TaAl3 in I4/mmm, D022 structure, under a constant hydrostatic tension of 2 GPa, in tension along [001], other stresses relaxed, stress and strain counted from the hydrostatic state; r2SCAN (remark: not checked against measurements; approximate; only a few wavevectors were tested); true stress at the onset of the first instability (soft phonon mode): 27.3 GPa; tensile engineering strain at first instability: 14.9 %